crystal  case  method  remark  highest occupied state relative to that of the polar Pca2_1 film (anion alignment) [eV]  conduction band minimum relative to that of the polar Pca21 film (aligned at the anions) [eV]
antipolar orthorhombic (Pbca) ZrO2 with Sr on 6.25% of the cation sites and compensating vacancies on 3.12% of the O sites  clamped to the polar phase's (001) plane at -2% biaxial strain, in its own lowest orientation, one quasi-random Zr30Sr2O62 cell  HSE06 on r2SCAN+rVV10 geometries  not checked against measurements  -0.13  0.09
vacancy-compensated Gd-doped HfO2 (monoclinic, P21/c) with 6.25% Gd on cation sites and 1.56% vacancies on O sites  in-plane cell vectors of the polar phase's (001) plane scaled by +2% biaxial strain, own orientation of lowest energy, one special quasi-random Hf30Gd2O63 cell  HSE06 on r2SCAN+rVV10 geometries  not checked against measurements; 4f levels left out  0.12  0.62